Calculated properties

Within r2SCAN, Zr₂CoPt₃Si₄ in P4̄m2, No. 115 is found to have a compression modulus of 184 GPa.

CsTl2BrF2 in P21/m was studied in r2SCAN+rVV10, where its VB1–VB2 splitting equals 0.13 eV.

Hf5NbC6 in C2/m was studied in r2SCAN, where its compression modulus equals 258 GPa.

Tb₂Ni₁₂P₇ in P6̄, No. 174 was studied in r2SCAN, where its V/N equals 12 A^3/atom.

Cs₂Po in Fm3̄m, No. 225 was studied in r2SCAN+rVV10, where its formation energy relative to the convex hull equals 25 meV/atom, its E_coh equals 2.44 eV atom⁻¹, its volumetric mass density equals 4.27 g/cm3 and its SOC-corrected formation energy equals -1.050 eV atom⁻¹.

Within HSE06, Li6Po2Se in I4/mmm is found to have a calculated bandgap of 2.8 eV.

Within r2SCAN, Mo4GaAlC2 in P-6m2 is found to have a number of electrons in occupied 4d states per Mo atom of 5.2, an EF-referenced center of mass of the occupied Mo 4d partial DOS of -3.53 eV, a number of electrons in occupied 4s states per Ga atom of 1.1, an EF-referenced center of mass of the occupied Ga 4s partial DOS of -6.96 eV, a number of electrons in occupied 4p states per Ga atom of 2.1 and an EF-referenced center of mass of the occupied Ga 4p partial DOS of -3.77 eV.

BaCu2Si in R3m was studied in r2SCAN, where its heat of formation equals -0.3 eV atom⁻¹.